Calculations on a Fe-on-Cu substitution in Sc2Rh5CuB2 (P4/mbm) (1 in 4) with PBEsol yield a substitution energy of 0.03 eV.
With PET-OMat-S (machine-learned potential), we obtain for a Li-on-Ge substitution in A15 niobium-germanium (1 in 8) a substitution energy of 2.91 eV.
Calculations on a S-on-As substitution in Ba2Ca2As2O (I4/mmm) (1 in 10) with HSE06 yield a substitution energy of -0.63 eV.
With PBEsol, we obtain for Zn substituting for Si (site 3 of 5) in 15R-SiC (R3m) (1 in 35) (remark: doubtful: the cell isn't fully relaxed) a substitution energy of 4.65 eV.
With MACE-MPA-0 (machine-learned potential), we obtain for an O-on-N substitution in Ti4N2AsSb (P-6m2) (1 in 8) a substitution energy of -1.13 eV.
With r²SCAN, we obtain for a P-on-O substitution (site 1 of 14) in La2Si2O7 (lanthanum disilicate) (P1) (1 in 28) a substitution energy of 6.70 eV.
With rVV10, we obtain for a Nb-on-Hf substitution in HfTe3 (hafnium tritelluride) (P21/m) (1 in 8) (remark: doubtful) a substitution energy of 1.03 eV.
Calculations on a Zn-on-Cd substitution in TlCdZrF7 (Cmcm) (1 in 4) with PET-OMat-S (machine-learned potential) yield a substitution energy of -0.05 eV.